Computed values

ZrWN2 in No. 174 | DFT (PBE) | DOS within ~0.4 eV of EF 0.165 states/eV per atom
MnCoPd3Fe3 in No. 25 | SevenNet-l3i5 (machine-learned potential) | Voigt–Reuss–Hill shear modulus 55.02 GPa | Young's modulus E in the Hill approximation 148.6 GPa | isotropic Poisson ratio (VRH) 0.351 | polycrystalline P-wave velocity 5.095 km s⁻¹ | aggregate shear-wave velocity VS 2.444 km s⁻¹ | θD from the mean sound velocity 343.3 K